Calculated properties

Crystal, Functional, Change in zero-point energy upon adsorption [eV], net adsorbate charge (Bader partitioning of the electron density) [e], Δφ on adsorption at 0.91 nm² per adsorbate [eV], Harmonic ν_max of the adsorbate [1/cm]
CH₃C(CH₂)OH adsorbed on the Al/Co termination of CoAl(110), rev-vdW-DF2, -0.02, -0.76, -0.82, 3398